First-principles data

At the HSE06 level, NaTl$_{2}$CrCl$_{6}$ (No. 164) shows a ΔH$_{f}$ of -1.43 eV/atom.
According to r2SCAN, YScTe$_{3}$ (No. 11) has a directionally averaged hole effective mass (harmonic mean) of 0.394 m0.
According to LDA, IrB (No. 63) (remark: doubtful: it includes the strain energy of another functional's geometry) has a ΔH$_{f}$ of -0.18 eV/atom.
At the HSE06 level, La3SO3 (R-3) shows a lattice parameter along the a axis of 6.988 Å, a c lattice constant of 20.72 Å, a D$_{calc}$ of 5.650 g/cm³, an avg. NN distance r$_{NN}$ of 2.492 Å and a mean bond length at the S site for 6-fold coordination of 3.027 Å.
At the PET-OMAD-S+D3(BJ) (machine-learned potential) level, ZrSn$_{2}$S$_{6}$ (No. 162) shows a cell volume per atom of 21.2 Å3/atom.
At the HSEsol level, ThSi2-type USi$_{2}$ shows a computed energy gap of 0.00 eV.
According to BEEF-vdW, Ru$_{2}$Co$_{3}$Ni$_{2}$ (No. 160) (remark: doubtful: it includes the strain energy of another functional's geometry) has a ΔH$_{f}$ of 0.16 eV/atom.
According to PET-MAD-S 1.6 (machine-learned potential), the (1 1 0) facet of Sr$_{2}$Zn$_{3}$ (No. 64) (t$_{film}$ = 7.4 Å) has a surface energy γ of 0.62 J/m2.
At the r2SCAN level, Ta$_{3}$Au$_{2}$ (No. 139) shows a cell volume per atom of 17.6 Å3/atom.
At the HSE06 level, a neutral Ir vacancy (14-fold site) in Sc2Ir5P2 (P4/mmm) (36-atom cell, from the pure elements) (remark: doubtful: it includes the strain energy of another functional's geometry) shows an E$_{form}$ of 2.09 eV.
According to PET-OMat-S (machine-learned potential), neutral H at an interstitial site in RbNaIrF$_{6}$ (No. 149) (27-site supercell, all Δμ = 0 relative to the elemental phases) has an E$_{form}$ of -0.22 eV.
At the PET-MAD-S 1.6 (machine-learned potential) level, Ga3Al2As5 (C2/m) shows a cell volume per atom of 18.7 Å3/atom.
According to PBEsol, a neutral Te vacancy (site 2 of 6) in CdHgTe2 (P3m1) (36-atom cell, from the pure elements) has an E$_{form}$ of 2.79 eV.
According to PBEsol, Na incorporated on the Sr sublattice in Sr$_{2}$MgAg$_{3}$Bi$_{4}$ (No. 21) (sublattice concentration 1/6) has an electronic density of states near the Fermi level (within about 0.4 eV) of 0.177 states/eV per atom.
According to HSE06, the (10$\bar{1}$1) facet of Sr$_{4}$In$_{2}$Ga (No. 166) (t$_{film}$ = 9.5 Å) has a work function Φ of 2.75 eV.
At the HSE06 level, Zn$_{2}$AlGa$_{3}$Se$_{8}$ (No. 166) shows a ΔH$_{f}$ of -0.71 eV/atom.